Computed values

Calculations on 1T-HfSe₂ with PET-OMat-S+D3(BJ) (machine-learned potential) yield an orientation-averaged phonon thermal conductivity at 300 K of 6.731 W/m-K, an in-plane (⊥ c) lattice thermal conductivity at 300 K of 9.068 W/m-K, a c-axis phonon thermal conductivity κ_ph at T = 300 K of 2.057 W/m-K and a mean κ_lat of the monoisotopic crystal at T = 300 K of 6.808 W/m-K.
Calculations on NaLi₂Sb (space group R3m) with GGA-PBEsol (remark: doubtful) yield an orientation-averaged phonon thermal conductivity at 300 K of 2.254 W/m-K, an in-plane (⊥ c) lattice thermal conductivity at 300 K of 2.775 W/m-K and a mean κ_lat of the monoisotopic crystal at T = 300 K of 2.264 W/m-K.
Calculations on LiMgGaO₃ (space group Imm2) with r²SCAN yield an orientation-averaged phonon thermal conductivity at 300 K of 15.20 W/m-K and a mean κ_lat of the monoisotopic crystal at T = 300 K of 15.38 W/m-K.
Calculations on Ba2STe (space group R-3m) with PET-MAD-S 1.6 (machine-learned potential) yield an orientation-averaged phonon thermal conductivity at 300 K of 2.999 W/m-K, an in-plane (⊥ c) lattice thermal conductivity at 300 K of 2.701 W/m-K, a c-axis phonon thermal conductivity κ_ph at T = 300 K of 3.595 W/m-K and a mean κ_lat of the monoisotopic crystal at T = 300 K of 3.027 W/m-K.
With r²SCAN, we obtain for NaTlS (space group P3m1) an orientation-averaged phonon thermal conductivity at 300 K of 1.374 W/m-K, an in-plane (⊥ c) lattice thermal conductivity at 300 K of 1.670 W/m-K, a c-axis phonon thermal conductivity κ_ph at T = 300 K of 0.781 W/m-K and a mean κ_lat of the monoisotopic crystal at T = 300 K of 1.375 W/m-K.
Calculations on LiZrIrSi (space group F-43m) with r²SCAN yield an orientation-averaged phonon thermal conductivity at 300 K of 8.771 W/m-K and a mean κ_lat of the monoisotopic crystal at T = 300 K of 8.959 W/m-K.
With r²SCAN, we obtain for ordered Hg₀.₃₇₅Zn₀.₆₂₅S (space group P3m1) (remark: doubtful) an orientation-averaged phonon thermal conductivity at 300 K of 1.139 W/m-K and a c-axis phonon thermal conductivity κ_ph at T = 300 K of 0.269 W/m-K.
With PET-OMat-S (machine-learned potential), we obtain for Ga₄NAs₂P (space group I-42m) an orientation-averaged phonon thermal conductivity at 300 K of 25.34 W/m-K, an in-plane (⊥ c) lattice thermal conductivity at 300 K of 26.82 W/m-K, a c-axis phonon thermal conductivity κ_ph at T = 300 K of 22.38 W/m-K and a mean κ_lat of the monoisotopic crystal at T = 300 K of 25.85 W/m-K.
With r²SCAN, we obtain for MgCdHg3S5 (space group R3m) (remark: doubtful) an orientation-averaged phonon thermal conductivity at 300 K of 1.503 W/m-K, an in-plane (⊥ c) lattice thermal conductivity at 300 K of 1.913 W/m-K, a c-axis phonon thermal conductivity κ_ph at T = 300 K of 0.684 W/m-K and a mean κ_lat of the monoisotopic crystal at T = 300 K of 1.524 W/m-K.
Calculations on GaBP₂ (space group P-4m2) (biaxial ε_∥ = +1.2%, (110) plane) with PET-OMat-S (machine-learned potential) yield an orientation-averaged phonon thermal conductivity at 300 K of 65.68 W/m-K, an in-plane (⊥ c) lattice thermal conductivity at 300 K of 72.82 W/m-K, a c-axis phonon thermal conductivity κ_ph at T = 300 K of 51.40 W/m-K and a mean κ_lat of the monoisotopic crystal at T = 300 K of 71.20 W/m-K.
Calculations on TiGeO4 (space group Cmmm) with PET-OMAD-S (machine-learned potential) yield an orientation-averaged phonon thermal conductivity at 300 K of 19.44 W/m-K and a mean κ_lat of the monoisotopic crystal at T = 300 K of 19.76 W/m-K.
Calculations on Al2PSb (space group R3m) (at 4 GPa) with GGA-PBEsol (remark: doubtful: two programs disagree under PBEsol) yield an orientation-averaged phonon thermal conductivity at 300 K of 25.29 W/m-K, a c-axis phonon thermal conductivity κ_ph at T = 300 K of 20.93 W/m-K and a mean κ_lat of the monoisotopic crystal at T = 300 K of 25.57 W/m-K.